Calculated properties

We ran PET-OMat-S (machine-learned potential) on HfZrNi2Ge2 in Pmn21 and found that its shear modulus (Hill average) is 60.38 GPa, its Young's modulus (Hill average) is 159.8 GPa, its highest zone-centre vibration of the computed cell is 277.8 cm⁻¹, its energy of mixing from HfNiGe and ZrNiGe in the Pnma structure is 0.552 meV/atom, its Poisson's ratio (Hill average) is 0.323 and its longitudinal speed of sound in a polycrystal is 4.935 km/s.
We ran PET-MAD-S 1.6 (machine-learned potential) on Cs4Pb4I3Cl9 in Pm and found that its shear modulus (Hill average) is 7.08 GPa, its Young's modulus (Hill average) is 18.38 GPa, its highest zone-centre vibration of the computed cell is 220.2 cm⁻¹, its energy of mixing from CsPbI3 and CsPbCl3 in the Pnma structure is 15.72 meV/atom, its Poisson's ratio (Hill average) is 0.297 and its longitudinal speed of sound in a polycrystal is 2.315 km/s.
We ran SevenNet-l3i5 (machine-learned potential) on K2AgSb in Cmcm and found that its shear modulus (Hill average) is 7.22 GPa, its Young's modulus (Hill average) is 18.84 GPa, its Poisson's ratio (Hill average) is 0.305, its longitudinal speed of sound in a polycrystal is 2.666 km/s, its transverse speed of sound in a polycrystal is 1.412 km/s and its elastic Debye temperature is 143.2 K.
We ran MACE-MPA-0 (machine-learned potential) on BaMgInGa3 in P3m1 and found that its shear modulus (Hill average) is 12.84 GPa, its Young's modulus (Hill average) is 34.06 GPa, its highest zone-centre vibration of the computed cell is 163.8 cm⁻¹, its energy of mixing from BaMgGa4 and BaMgIn4 in the P6/mmm structure is 15.79 meV/atom, its Poisson's ratio (Hill average) is 0.327 and its longitudinal speed of sound in a polycrystal is 3.059 km/s.
We ran SevenNet-0 (machine-learned potential) on Zr2PtGe2 in C2/m and found that its shear modulus (Hill average) is 29.98 GPa, its Young's modulus (Hill average) is 83.79 GPa, its Poisson's ratio (Hill average) is 0.397, its longitudinal speed of sound in a polycrystal is 4.329 km/s, its transverse speed of sound in a polycrystal is 1.787 km/s and its elastic Debye temperature is 227.7 K.
When ullmannite-type IrBiS is calculated with PET-OMAD-S (machine-learned potential), the shear modulus (Hill average) is 78.24 GPa, the Young's modulus (Hill average) is 197.6 GPa, the elastic constant C11 is 267.1 GPa, the elastic constant C12 is 74.85 GPa, the elastic constant C44 is 68.16 GPa and the Poisson's ratio (Hill average) is 0.263.
When OsTlO3 in R-3 is calculated with PBEsol, the shear modulus (Hill average) is 18.96 GPa, the Young's modulus (Hill average) is 48.68 GPa, the elastic constant C11 is 134.3 GPa, the elastic constant C12 is 78.06 GPa, the elastic constant C13 is 16.92 GPa and the elastic constant C33 is 18.17 GPa.
When RbScF2Cl2 in P4/mmm is calculated with LDA, the shear modulus (Hill average) is 27.12 GPa, the Young's modulus (Hill average) is 69.56 GPa, the elastic constant C11 is 151.3 GPa, the elastic constant C12 is 16.20 GPa, the elastic constant C13 is 19.14 GPa and the elastic constant C33 is 84.42 GPa.
We ran MACE-MPA-0 (machine-learned potential) on K2ZrCl4Br2 in I4/m and found that its shear modulus (Hill average) is 4.37 GPa, its Young's modulus (Hill average) is 10.96 GPa, its elastic constant C11 is 11.53 GPa, its elastic constant C12 is 2.84 GPa, its elastic constant C13 is 6.07 GPa and its elastic constant C33 is 16.00 GPa.
When NbRh3In2 in P4/mmm is calculated with MACE-MPA-0 (machine-learned potential), the shear modulus (Hill average) is 61.22 GPa, the Young's modulus (Hill average) is 161.9 GPa, the elastic constant C11 is 228.2 GPa, the elastic constant C12 is 87.74 GPa, the elastic constant C13 is 132.1 GPa and the elastic constant C33 is 211.0 GPa.
We ran SevenNet-0 (machine-learned potential) on Hf3Ir3Co3Al2In in Imm2 and found that its shear modulus (Hill average) is 22.88 GPa, its Young's modulus (Hill average) is 65.94 GPa, its highest zone-centre vibration of the computed cell is 248.8 cm⁻¹, its energy of mixing from HfIrCoAl and HfIrCoIn in the F-43m structure is -3.346 meV/atom, its Poisson's ratio (Hill average) is 0.441 and its longitudinal speed of sound in a polycrystal is 4.071 km/s.
We ran MACE-MPA-0 (machine-learned potential) on TaIr2 in Cmmm and found that its shear modulus (Hill average) is 155.8 GPa, its Young's modulus (Hill average) is 406.2 GPa, its Poisson's ratio (Hill average) is 0.303, its longitudinal speed of sound in a polycrystal is 5.213 km/s, its transverse speed of sound in a polycrystal is 2.769 km/s and its elastic Debye temperature is 370.3 K.
When Ti2NbP in Cmcm is calculated with MACE-MPA-0 (machine-learned potential), the shear modulus (Hill average) is 67.57 GPa, the Young's modulus (Hill average) is 179.3 GPa, the highest zone-centre vibration of the computed cell is 314.1 cm⁻¹, the Poisson's ratio (Hill average) is 0.327, the longitudinal speed of sound in a polycrystal is 6.679 km/s and the transverse speed of sound in a polycrystal is 3.385 km/s.
We ran MACE-MPA-0 (machine-learned potential) on TiIrCoAl in P4mm and found that its shear modulus (Hill average) is 80.41 GPa, its Young's modulus (Hill average) is 213.7 GPa, its elastic constant C11 is 268.5 GPa, its elastic constant C12 is 188.3 GPa, its elastic constant C13 is 165.1 GPa and its elastic constant C33 is 299.0 GPa.
We ran SevenNet-0 (machine-learned potential) on FeCoPd4Ni10 in C2/m and found that its shear modulus (Hill average) is 29.05 GPa, its Young's modulus (Hill average) is 82.85 GPa, its highest zone-centre vibration of the computed cell is 291.9 cm⁻¹, its energy of mixing from CoPd2Ni5 and FePd2Ni5 in the Immm structure is -0.742 meV/atom, its Poisson's ratio (Hill average) is 0.426 and its longitudinal speed of sound in a polycrystal is 4.864 km/s.
We ran PET-MAD-S 1.6 (machine-learned potential) on La3SnSb2 in Immm and found that its shear modulus (Hill average) is 22.35 GPa, its Young's modulus (Hill average) is 57.51 GPa, its Poisson's ratio (Hill average) is 0.287, its longitudinal speed of sound in a polycrystal is 3.501 km/s, its transverse speed of sound in a polycrystal is 1.914 km/s and its elastic Debye temperature is 193.6 K.
We ran PET-OMat-S (machine-learned potential) on Ti3VRu2Si4 in Amm2 and found that its shear modulus (Hill average) is 101.1 GPa, its Young's modulus (Hill average) is 253.9 GPa, its highest zone-centre vibration of the computed cell is 470.5 cm⁻¹, its Poisson's ratio (Hill average) is 0.256, its longitudinal speed of sound in a polycrystal is 7.249 km/s and its transverse speed of sound in a polycrystal is 4.152 km/s.
When MoPd7Rh in Fmm2 is calculated with MACE-MPA-0 (machine-learned potential), the shear modulus (Hill average) is 70.67 GPa, the Young's modulus (Hill average) is 187.4 GPa, the highest zone-centre vibration of the computed cell is 202.8 cm⁻¹, the energy of mixing from MoPd8 and MoRh8 in the I4/mmm structure is 12.57 meV/atom, the Poisson's ratio (Hill average) is 0.326 and the longitudinal speed of sound in a polycrystal is 4.896 km/s.
We ran PBEsol on Cu2Ru3O8 in C2/m (remark: doubtful) and found that its shear modulus (Hill average) is 50.91 GPa, its Young's modulus (Hill average) is 137.5 GPa, its Poisson's ratio (Hill average) is 0.350, its longitudinal speed of sound in a polycrystal is 5.730 km/s, its transverse speed of sound in a polycrystal is 2.749 km/s and its elastic Debye temperature is 419.1 K.
When InAlGaP2As in C2 is calculated with GFN1-xTB (tight binding), the shear modulus (Hill average) is 28.71 GPa, the Young's modulus (Hill average) is 75.56 GPa, the highest zone-centre vibration of the computed cell is 390.3 cm⁻¹, the energy of mixing from InAl2P2As and InGa2P2As in the Imm2 structure is -30.15 meV/atom, the Poisson's ratio (Hill average) is 0.316 and the Vickers hardness (empirical estimate) is 4.335 GPa.
We ran PET-OMat-S (machine-learned potential) on ZrNbFe2Co2 in Imm2 and found that its shear modulus (Hill average) is 67.62 GPa, its Young's modulus (Hill average) is 176.3 GPa, its highest zone-centre vibration of the computed cell is 330.4 cm⁻¹, its energy of mixing from ZrNbCo4 and ZrNbFe4 in the F-43m structure is 1.308 meV/atom, its Poisson's ratio (Hill average) is 0.304 and its longitudinal speed of sound in a polycrystal is 5.328 km/s.
When Pb2Sn4S3Se3 in P-3m1 is calculated with PBEsol, the shear modulus (Hill average) is 31.95 GPa, the Young's modulus (Hill average) is 80.93 GPa, the elastic constant C11 is 98.58 GPa, the elastic constant C12 is 29.59 GPa, the elastic constant C13 is 45.24 GPa and the elastic constant C33 is 82.49 GPa.
When BaCaRuAlO6 in F-43m is calculated with HSE06 (remark: not the ground state), the shear modulus (Hill average) is 109.5 GPa, the Young's modulus (Hill average) is 274.4 GPa, the largest spin moment on one atom is 1.769 μB, the Poisson's ratio (Hill average) is 0.253, the longitudinal speed of sound in a polycrystal is 7.564 km/s and the transverse speed of sound in a polycrystal is 4.348 km/s.
When BaMg6Ag3Au in P-6m2 is calculated with PET-OMAD-S (machine-learned potential), the shear modulus (Hill average) is 21.54 GPa, the Young's modulus (Hill average) is 56.38 GPa, the elastic constant C11 is 74.68 GPa, the elastic constant C12 is 36.13 GPa, the elastic constant C13 is 37.11 GPa and the elastic constant C33 is 71.79 GPa.
When Cu2ZnSiO4 in C2/m is calculated with SevenNet-0+D3(BJ) (machine-learned potential), the shear modulus (Hill average) is 55.50 GPa, the Young's modulus (Hill average) is 149.7 GPa, the Poisson's ratio (Hill average) is 0.349, the longitudinal speed of sound in a polycrystal is 6.527 km/s, the transverse speed of sound in a polycrystal is 3.142 km/s and the elastic Debye temperature is 480.2 K.
We ran PET-OMat-S (machine-learned potential) on ordered Ba0.2Ca0.8Te in C2/m and found that its shear modulus (Hill average) is 20.88 GPa, its Young's modulus (Hill average) is 52.18 GPa, its Poisson's ratio (Hill average) is 0.250, its longitudinal speed of sound in a polycrystal is 3.757 km/s, its transverse speed of sound in a polycrystal is 2.170 km/s and its elastic Debye temperature is 219.2 K.
We ran r²SCAN on α-PbO2-type GeO2 in Pbcn and found that its shear modulus (Hill average) is 148.7 GPa, its Young's modulus (Hill average) is 375.3 GPa, its Poisson's ratio (Hill average) is 0.262, its longitudinal speed of sound in a polycrystal is 8.524 km/s, its transverse speed of sound in a polycrystal is 4.840 km/s and its elastic Debye temperature is 766.7 K. In the lab, GeO2 (amorphous) shows a Poisson's ratio of 0.192, a longitudinal speed of sound of 3.61 km/s (290 K), a transverse speed of sound of 2.21 km/s (290 K) and a Debye temperature of 307 K (from elastic constants, sound velocities). In the lab, GeO2 (amorphous, glass) shows a Young's modulus of 43.3 GPa. In the lab, GeO2 (rutile structure, P42/mnm) shows a shear modulus of 150.8 GPa (298 K, isotropic average).
When V2Fe3Pt3 in C222 is calculated with MACE-MPA-0 (machine-learned potential), the shear modulus (Hill average) is 99.43 GPa, the Young's modulus (Hill average) is 255.0 GPa, the highest zone-centre vibration of the computed cell is 238.6 cm⁻¹, the Poisson's ratio (Hill average) is 0.282, the longitudinal speed of sound in a polycrystal is 5.020 km/s and the transverse speed of sound in a polycrystal is 2.765 km/s.
We ran Stillinger-Weber (force field) on Cd4ZnSe2Te3 in R3m and found that its shear modulus (Hill average) is 24.20 GPa, its Young's modulus (Hill average) is 62.40 GPa, its elastic constant C11 is 83.07 GPa, its elastic constant C12 is 33.05 GPa, its elastic constant C13 is 30.75 GPa and its elastic constant C33 is 88.66 GPa.
We ran PET-OMat-S (machine-learned potential) on Y3MnAl3Ge2 in P-62m (remark: not the ground state) and found that its shear modulus (Hill average) is 57.35 GPa, its Young's modulus (Hill average) is 134.1 GPa, its elastic constant C11 is 128.3 GPa, its elastic constant C12 is 31.05 GPa, its elastic constant C13 is 42.09 GPa and its elastic constant C33 is 120.0 GPa.
We ran PET-OMat-S (machine-learned potential) on Ni7Si3 in C2/m and found that its shear modulus (Hill average) is 72.96 GPa, its Young's modulus (Hill average) is 195.1 GPa, its Poisson's ratio (Hill average) is 0.337, its longitudinal speed of sound in a polycrystal is 6.271 km/s, its transverse speed of sound in a polycrystal is 3.111 km/s and its elastic Debye temperature is 468.7 K.
We ran SevenNet-0 (machine-learned potential) on MgLa2HfO6 in P21/c and found that its shear modulus (Hill average) is 67.23 GPa, its Young's modulus (Hill average) is 173.6 GPa and its Poisson's ratio (Hill average) is 0.291.